Simulation summary

reaction Ir(MeCp)(cod)* → Ir(cod)* + (MeCp)* on Ir(111) precovered with 5.0 O per nm², 1.61 nm² cell, cod: 1,5-cyclooctadiene
functional: RPBE//rev-vdW-DF2
remark: the barrier may be too high, as the path starts above the reactants' lowest state; the saddle is mainly another motion than the bond's breaking; the clean surface's value is doubtful
ΔE_TS relative to the clean surface (gas-phase reference for both): 0.45 eV

Mo((CH3)3CN)2Cl2(ads) → Mo((CH3)3CN)Cl2(ads) + (CH3)3CN(ads) on the Mo(110) surface precovered with 11.4 Si atoms per nm², lateral cell area: 1.75 nm²
functional: r2SCAN+rVV10//rev-vdW-DF2
remark: the same calculation in rev-vdW-DF2 missed its lab check on clean surfaces' barriers; the barrier may be too high, as the path starts above the reactants' lowest state; the surface itself rearranges; the clean surface was searched harder than the layer
ΔE_TS relative to the clean surface (gas-phase reference for both): 3.53 eV

adsorbed HCHO → adsorbed HCO + adsorbed H on Ru(0001) bearing 1.9 adsorbed chd per nm², 1.59 nm² cell, chd: 1,3-cyclohexadiene
functional: rev-vdW-DF2
remark: this method missed its lab check on clean surfaces' barriers; the clean surface's cell may differ in width
ΔE_TS relative to the clean surface (gas-phase reference for both): -0.10 eV

the reaction HCOOH* → COOH* + H* on Rh(111) precovered with 1.3 hfac per nm², 1.57 nm² cell, hfac: hexafluoroacetylacetonate
functional: r2SCAN+rVV10//rev-vdW-DF2
remark: the same calculation in rev-vdW-DF2 missed its lab check on clean surfaces' barriers; the slab's lower magnetic state isn't used; the clean surface's value is doubtful; the clean surface's cell may differ in width
ΔE_TS relative to the clean surface (gas-phase reference for both): -0.15 eV